Q: What does ωB97M(2) with measured sublimation enthalpies give for the reaction Ir(CH2CHCHCH2)Cp(g) + 81/8 O2(g) → Ir(s) + 9 CO2(g) + 13/4 H2(g) + 9/4 H2O(g) (remark: the same calculation in ωB97M-V missed its lab check)?
A: The reaction enthalpy ΔH at T = 298 K is -43.62 eV.

Task: estimate the HSE06 hybrid DFT result for the nitrogen-on-oxygen substitutional defect in InGaZnO4 (amorphous, low density, 4.75 g/cm³) (at an O site originally bonded to Zn at 1.95 Å, Zn at 2.00 Å, Zn at 2.05 Å, In at 2.06 Å) (remark: a learned potential made the glass; not checked against measurements, and a related check on crystals missed; the RPA puts such levels lower in energy; one site in one model).
Answer: (+/-) CTL below the CBM 0.76 eV

Task: estimate the PBEsol on rescaled r2SCAN geometries result for interstitial N in W in Im-3m (under 1 bar of N2, if no compound forms) (remark: the same calculation in r2SCAN missed its lab check on heats of solution).
Answer: log10 of the nitrogen solubility (atoms per host atom) at 100 °C -19.6, log10 of the nitrogen solubility (atoms per host atom) at 400 °C -12.6 and log10 of the nitrogen solubility (atoms per host atom) at 800 °C -9.3

Q: What does r2SCAN+rVV10 give for the reaction [C4H7O]H* + RuO4 → [C4H7O]ORuO2(OH)* at a full inhibitor layer of butanal (bound by butanal → C4H8O*; 0.9 per nm²) on amorphous Si3N4 film surface with NH2 and NH site densities of 4.3 and 4.3 nm⁻², respectively (1.16 nm² cell) (remark: one patch of a glass that a learned potential made; the slab has a lower form)?
A: The H–O distance between the reacting atoms in the transition state is 1.49 Å, the C–O distance between the reacting atoms in the transition state is 3.10 Å and the C–H distance between the reacting atoms in the transition state is 1.27 Å.

Q: What does B2GP-PLYP-D3(BJ)//ωB97X-D3(BJ) give for gaseous RhO3 (name: rhodium trioxide) (remark: not checked against measurements; a ground state's spin is unsure)?
A: The first adiabatic ionization energy is 11.43 eV.

Q: What does r2SCAN-D4//PBE0-D3(BJ) give for the gas-phase reaction Ga(nBu)Cl2 → GaHCl2 + C4H8 (C4H8: 1-butene) (remark: not checked against measurements)?
A: The ΔH_rxn at 298 K is 124.4 kJ/mol.

Q: What does HSE06 hybrid DFT give for Si-doped t-HfO2 (P42/nmc) with 6.25% cation substitution and 1.56% of O sites vacant, the vacancies left uncompensated (stress-free, one quasi-random Hf30Si2O63 cell) (remark: not checked against measurements; the tetragonal cell is distorted, and is tetragonal only on average)?
A: The calculated E_gap (counting any defect levels) is 2.54 eV.

Q: What does r2SCAN+rVV10 give for a bilayer of MoSSe (S-Mo-Se from the bottom) on MoSe2 in AbA AcA stacking (sites lettered from the bottom, anions in capitals, strained to a common lattice) (remark: not checked against measurements)?
A: The relative stacking energy (AbA BaB set to zero) is 72.40 meV per unit cell, the spacing of the atomic planes bounding the van der Waals gap is 3.744 Å and the dipole potential step (upper vacuum relative to lower vacuum) is 678.3 mV.

Task: estimate the rev-vdW-DF2 result for the reaction (1/2) Al2I6(cr) → AlI3(g) (molecular crystal, space group P21/c, 2 formula units per primitive cell) (remark: this method missed its lab check on differences between like compounds; this functional's sublimation energies depend on the pseudopotentials).
Answer: static sublimation energy without vibrational contributions 114.8 kJ/mol and sublimation enthalpy ΔH_sub at 298 K 110.0 kJ/mol

Q: What does rev-vdW-DF2 give for Zr(NEtMe)4 adsorbed on bare CoSi2(111), ending in a Si-Co-Si trilayer (coverage 0.91 per nm², intact)?
A: The min. d(N–Si), adsorbate N to surface Si is 1.88 Å.

Q: What does r2SCAN + transition-state theory with r2SCAN vibrations give for an aluminum vacancy defect in Al3Sc in No. 221 (remark: this method missed its lab check on diffusion in compounds)?
A: The log₁₀ of the defect's own diffusivity (cm²/s, not multiplied by defect concentration) at 300 °C is -11.0.

Task: estimate the r2SCAN+rVV10 result for the reaction O-H* + Hf(MeCp)2Me(OMe) → O-Hf(MeCp)2(OMe)* + CH4 (Hf(MeCp)2Me(OMe) = methoxo(methyl)bis(methylcyclopentadienyl)hafnium) at a full inhibitor layer of acetic acid (bound by AcOH + OH* → C2H3O2* + H2O; 3.4 per nm²), less one molecule per cell, on amorphous SiO2 with 4.1 OH/nm² (1.45 nm² cell) (remark: one patch of a glass that a learned potential made; the slab has a lower form).
Answer: Bader partial charge on the reacting O atom in the transition-state structure -1.55 e, Bader partial charge on the reacting H atom in the transition-state structure 0.45 e, Bader partial charge on the reacting Hf atom in the transition-state structure 2.31 e and Bader partial charge on the reacting C atom in the transition-state structure -0.52 e

Task: estimate the r2SCAN ΔSCF on r2SCAN+rVV10 geometries result for a Cl atom (in Cl3Hf; bonded to Hf, and to Mo of the surface; one of 2 alike) of the adsorbed product of the step HfCl4 → HfCl3* + Cl* on bare Mo(110) slab (coverage 0.89 per nm²) (remark: its lab check passed, but had no case like this; the product may have lower forms).
Answer: EB(Cl 2p3/2) (EF = 0, calibrated to one experimental line) 199.20 eV

Q: What does B2GP-PLYP-D3(BJ)//ωB97X-D3(BJ) give for gaseous Ru(CO)4(thf) (name: tetracarbonyl(tetrahydrofuran)ruthenium) (remark: not checked against measurements; an electronic state is unsure)?
A: The vertical electron affinity is -0.16 eV.

Task: estimate the r2SCAN+rVV10 result for interstitial silicon in monoclinic As2Te3.
Answer: Q_Bader(Si), q = +2 0.88 e

Task: estimate the ωB97M-V//ωB97X-D3(BJ) result for the gas-phase dissociative electron attachment e⁻ + GeH2(py) → GeH(py)⁻ + H (py: pyridine) (remark: not checked against measurements; spin-contaminated).
Answer: thermochemical threshold at 0 K 2.24 eV

Q: What does DFT (PBEsol) give for rock salt AlN with Ca on 18.8% of the cation sites and compensating vacancies on 6.25% of the N sites (stress-free, one quasi-random Al39Ca9N45 cell) (remark: not checked against measurements)?
A: The a is 4.265 Å.

Q: What does r2SCAN+rVV10 give for an inhibitor layer of butanethiol (bound by BuSH + OH* → C4H9S* + H2O) on hydroxylated ZrO2(-111) in the monoclinic phase, with 4.5 bridging OH/nm² (1.33 nm² cell, 0.8 molecules per nm²)?
A: The slab E_HOMO (vacuum level = 0) is -5.80 eV and the conduction band minimum of the slab relative to vacuum is -2.15 eV.

Task: estimate the rev-vdW-DF2 result for AlCl adsorbed on Al-terminated θ-CuAl2(001) precovered with 15.7 Al per nm² (1.46 nm² cell) (remark: this method missed its lab check on clean surfaces; the surface itself rearranges; an adsorbed state may be short-lived).
Answer: adsorption energy (negative values indicate binding) -1.85 eV and coverage-induced change in adsorption energy from the clean surface (positive if weaker) -0.16 eV

Task: estimate the RPBE//rev-vdW-DF2 result for AlH(N(CH3)2)(ads) → AlH(ads) + N(CH3)2(ads) on IrAl(110) (Al/Ir-terminated) (remark: a bond is so stretched that an adsorbate may be little more than its pieces; the barrier may be far too high, as the path may not begin at the reactant's lowest pose).
Answer: ETS − EIS, with the adsorbed reactant as initial state 1.67 eV

Q: What does ωB97M-V//ωB97X-D3(BJ) give for gaseous Co2(CO)8 (name: dicobalt octacarbonyl) (remark: spin-contaminated)?
A: The energy of the rearranged cation relative to the cation at the neutral geometry is -0.62 eV and the anion energy change on relaxation from the neutral geometry (with rearrangement) is -0.68 eV.

Q: What does DD-r2SCAN give for a copper-for-gallium substitution paired with an oxygen-for-arsenic substitution in zinc blende GaAs in No. 216 (in its lowest form at each charge)?
A: The lowest principal elastic dipole moment at charge 0 (positive sign: defect expands the lattice) is -16.3 eV, the median of the three elastic dipole tensor eigenvalues for the defect with charge 0 (positive when the crystal tends to expand) is -10.0 eV and the largest eigenvalue of the defect force-dipole tensor at charge 0 (positive when the defect expands the lattice) is -1.7 eV.

Task: estimate the HSE06 hybrid DFT result for N on Si's site next to Pt on Si's site in diamond cubic Si in Fd-3m (charge 0, spin 1/2, about C1 symmetry, nucleus: Si with 4 Si at 2.35 to 2.38 Å, 3.81 Å from the atom with the most spin) (remark: this charge is never the stable one).
Answer: net unpaired spin inside the atomic Voronoi polyhedron 0.039 electrons, local s-channel spin population (PAW-sphere projection) 0.004 electrons, p-projected spin magnetization within the atom's PAW sphere 0.011 electrons and atomic d spin population ρd (PAW sphere) 0.002 electrons

Task: estimate the HSE06 hybrid DFT result for a carbon-for-nitrogen substitution paired with a nitrogen vacancy defect in wurtzite AlN (in its lowest form at each charge) (remark: not checked against measurements).
Answer: lowest diagonal component of the elastic dipole tensor in its principal axes, for charge state +2 and a Fermi level at the valence band edge (positive if it swells the crystal) 10.8 eV, middle principal elastic dipole moment at charge +2, Fermi level at VBM (sign convention: positive expands the crystal) 11.3 eV and P1 in the +2 charge state for EF = Ev (elastic dipole principal values ordered P1 ≥ P2 ≥ P3, positive for dilatation of the crystal) 22.7 eV